{"formula": "CuSe₂ (010) (Pnnm) contact to MoS₂ (0001) (P6₃/mmc)", "xc": "r²SCAN+rVV10 with HSE06 band edges", "remark": "this method failed a lab check: a barrier's change between two metals on one substrate", "n-type Schottky barrier [eV]": 0.802, "p-type Schottky barrier [eV]": 0.644}
{"formula": "Ag (111) (Fm3̄m) contact to B (101̄1) (R3̄m)", "xc": "r²SCAN+rVV10 with HSE06 band edges", "remark": "this method failed a lab check: a barrier's change between two metals on one substrate", "n-type Schottky barrier [eV]": 1.68, "p-type Schottky barrier [eV]": 0.370}
{"formula": "Ni (001) on top of rutile-structured GeO₂ (101)", "xc": "r²SCAN+rVV10 with HSE06 band edges", "n-type Schottky barrier [eV]": 0.871}
{"formula": "P4/mmm TiAl(110) on R-3m KLuS2(0001)", "xc": "r²SCAN+rVV10 with HSE06 band edges", "remark": "this method failed a lab check: a barrier's change between two metals on one substrate", "n-type Schottky barrier [eV]": 3.05, "p-type Schottky barrier [eV]": 0.236}
{"formula": "Mo₂N (101) (I4₁/amd) contact to BN (0001) (P6₃/mmc), fit 2", "xc": "r²SCAN+rVV10 with HSE06 band edges", "remark": "this method failed a lab check: a barrier's change between two metals on one substrate", "n-type Schottky barrier [eV]": 2.00, "p-type Schottky barrier [eV]": 3.52}
{"formula": "IrTe₂/ML antimonene", "xc": "r²SCAN+rVV10 with HSE06 band edges", "remark": "this method failed a lab check: a barrier's change between two contacts, against spectra", "n-type Schottky barrier [eV]": 0.942, "p-type Schottky barrier [eV]": 0.528}
{"formula": "Nb₃Ge (111) (Pm3̄n) contact to Xe (111) (Fm3̄m)", "xc": "r²SCAN+rVV10 with HSE06 band edges", "remark": "this method failed a lab check: a barrier's change between two metals on one substrate", "n-type Schottky barrier [eV]": 1.31, "p-type Schottky barrier [eV]": 5.66}
{"formula": "Pd₂Si (112̄1) (P6̄2m) contact to Si₂N₂O (100) (Cmc2₁)", "xc": "r²SCAN+rVV10 with HSE06 band edges", "remark": "this method failed a lab check: a barrier's change between two metals on one substrate", "n-type Schottky barrier [eV]": 3.95, "p-type Schottky barrier [eV]": 2.70}
{"formula": "Ru on Cd2SeTe(110)", "xc": "r²SCAN with HSE06 band edges", "remark": "this method failed a lab check: a barrier's change between two contacts on one III–V crystal; this method failed a lab check: a barrier's change between two nitrides or other such compounds on Si or Ge", "n-type Schottky barrier [eV]": -0.108, "p-type Schottky barrier [eV]": 1.20}
{"formula": "monolayer α-In2Se3 (tetrahedral In down) on VN(100)", "xc": "r²SCAN+rVV10 with HSE06 band edges", "remark": "this method failed a lab check: a barrier's change between two contacts, against spectra", "n-type Schottky barrier [eV]": 0.0471, "p-type Schottky barrier [eV]": 1.49}
{"formula": "Co(0001) on Na2O(111) (antifluorite structure)", "xc": "r²SCAN+rVV10 with HSE06 band edges", "n-type Schottky barrier [eV]": 2.49}
{"formula": "Pd₄Se (001) (P4̄2₁c) contact to LaAlO₃ (110) (Pm3̄m), fit 3", "xc": "r²SCAN+rVV10 with HSE06 band edges", "remark": "this method failed a lab check: a barrier's change between two metals on one substrate", "n-type Schottky barrier [eV]": 1.89, "p-type Schottky barrier [eV]": 2.97}
{"formula": "Al (100) (Fm3̄m) contact to Al₂O₃ (100) (C2/m)", "measured": "Al on Al2O3: Schottky barrier for electrons 1.42 eV (film, lower-barrier electrode of Al-Al2O3-Al tunnel structure, oxide 20-40 A, under bias, no image-force correction, internal photoemission)", "xc": "r²SCAN+rVV10 with HSE06 band edges", "remark": "this method failed a lab check: a barrier's change between two metals on one substrate", "n-type Schottky barrier [eV]": 2.27, "p-type Schottky barrier [eV]": 4.37}
{"formula": "Nb₃Au (110) (Pm3̄n) contact to ScNiBi (110) (F4̄3m)", "xc": "r²SCAN+rVV10 with HSE06 band edges", "remark": "this method failed a lab check: a barrier's change between two metals on one substrate", "n-type Schottky barrier [eV]": 0.253, "p-type Schottky barrier [eV]": -0.0485}
{"formula": "IrSi (101) (Pnma) contact to Ba₂SnO₄ (001) (I4/mmm)", "xc": "r²SCAN+rVV10 with HSE06 band edges", "remark": "this method failed a lab check: a barrier's change between two metals on one substrate", "n-type Schottky barrier [eV]": 0.573, "p-type Schottky barrier [eV]": 3.85}
{"formula": "I4/mmm HfH2(101) on Cm ScAl3N4(010) [wurtzite (11-20)]", "xc": "r²SCAN+rVV10 with HSE06 band edges", "remark": "this method failed a lab check: a barrier's change between two metals on one substrate", "n-type Schottky barrier [eV]": 2.14, "p-type Schottky barrier [eV]": 2.90}